DFT results

formula, symmetry, theory, result
Ba₂Au₄Sn₃Sb, P4̄m2, r2SCAN meta-GGA, unscreened plasma frequency 4.25 eV; r.m.s. Fermi speed 6.77 ×10⁵ m/s; figure of merit ρ0λ 19.5 ×10⁻¹⁶ Ω m²; minimum plasma frequency 2.54 eV; highest plasma frequency ωp in any direction 4.89 eV; best-axis ρλ 14.9 ×10⁻¹⁶ Ω m²
K₃Bi₃USe₈, R3̄m, r2SCAN+rVV10, magnetic moment 0.0 μB/atom
nickel(II) stannate, R3c, r2SCAN+U, mean Ni Bader volume 9.0 Å3; mean Sn Bader volume 10.1 Å3; mean O Bader volume 12.0 Å3
ZnGaAlTe3Se, P1, r2SCAN+rVV10, ΔEf -0.6 eV per atom
KAgZnSe₂, Cmme, HSE06 hybrid DFT, calculated band gap Eg 2.2 eV
CaTiRuO6, P-3, r2SCAN meta-GGA, atomic volume 12 Å³ per atom
BaZrBi2, R-3m, r2SCAN+rVV10, "Re εr at 633 nm wavelength 5.0; optical dielectric constant (imaginary part, 633 nm) 9.7"
PdAu₄Zn, C2/m, r2SCAN meta-GGA, stiffness coefficient c44 51.9 GPa; stiffness coefficient c55 28.8 GPa; stiffness coefficient c66 38.7 GPa; stiffness coefficient c15 1.7 GPa; stiffness coefficient c25 9.4 GPa; stiffness coefficient c35 -12.2 GPa
barium chlorate, Fdd2, r2SCAN shifted to the HSE06 gap, long-wavelength refractive index 1.64; ε∞ 2.70; real refractive index (589 nm) 1.66; static electronic birefringence 0.083; birefringence Δn at 589 nm 0.088; Abbe number 56
Y₅Rh₄Au, P4/mmm, r2SCAN meta-GGA, calculated band gap Eg 0.0 eV
Pt₃Cu₄, Imm2, r2SCAN meta-GGA, D(EF) 0.58 per eV per atom
RhSbO₄, Pnc2, r2SCAN shifted to the HSE06 gap, calculated energy difference ΔE (absorption onset minus band gap) 0.20 eV; direct absorption edge (α = 10 μm⁻¹) 3.02 eV; α_direct at λ = 589 nm 0.00 per μm; limiting efficiency of a 0.5-micrometre-thick solar cell based on the direct absorption spectrum 9.0 %
KBi(NO₃)Cl₃, P2₁/c, r2SCAN meta-GGA, energy above the hull (EAH) 0.0 meV atom⁻¹; cohesive energy per atom 3.39 eV per atom; density 3.72 g/cc; formation energy with SOC -1.076 eV per atom
Sr2CaAg3, P-3m1, r2SCAN meta-GGA, ε2^inter(0.5 eV) 12; ε2^inter(0.75 eV) 4.0; ε2^inter(1 eV) 3.0; ε2^inter(1.25 eV) 3.3; ε2^inter(1.5 eV) 4.4; ε2^inter(2 eV) 9.0
Zn3BeS4, P-43m, r2SCAN meta-GGA, m*_DOS (electrons) 0.26 m_e; effective density of states at the conduction band edge at 300 K 3.2e+18 cm⁻³; splitting between the lowest and second-lowest conduction bands 0.28 eV; mh 0.88 m_e; DOS effective mass m*_DOS (holes) 2.9 m_e; effective density of states for holes at T = 300 K 1.3e+20 cm⁻³
Y₃Zn₂Si₃, Cmcm, r2SCAN meta-GGA, ΔEf -0.7 eV per atom
LaMg₂, P6/mmm, r2SCAN meta-GGA, PDOS(EF) of lanthanum 5d orbitals per eV per atom of La 1.43; PDOS(EF) of lanthanum 4f orbitals per eV per atom of La 0.15
BiAl₂Te₄, I4/m, r2SCAN+rVV10, average partial charge on bismuth by Bader partitioning 0.65 e; average partial charge on aluminum by Bader partitioning 1.98 e; average partial charge on tellurium by Bader partitioning -1.15 e
Ni₄RhPt₅, P4/mmm, r2SCAN meta-GGA, ρλ along the worst axis 9.29 ×10⁻¹⁶ Ω m²; spin polarization of the current 21 %
V₃Rh₂Pt, P4/mmm, r2SCAN meta-GGA, ΔEf -0.5 eV per atom
Rb₂CuZnF₆, I4/mmm, HSE06 hybrid DFT, calculated band gap Eg 4.6 eV
SrAgBi₂, P4/nmm, r2SCAN+rVV10, unscreened plasma frequency 4.32 eV; r.m.s. Fermi speed 6.09 ×10⁵ m/s; figure of merit ρ0λ 18.2 ×10⁻¹⁶ Ω m²; minimum plasma frequency 2.99 eV; highest plasma frequency ωp in any direction 4.85 eV; best-axis ρλ 15.4 ×10⁻¹⁶ Ω m²
CsRb₂ZnH₅, I4/mcm, r2SCAN meta-GGA, ΔEf -0.3 eV per atom
LaGaTiO5, C2/c, r2SCAN meta-GGA, band gap pressure coefficient 25.2 meV/GPa; calculated bandgap volume deformation potential αV -3.12 eV; B 124 GPa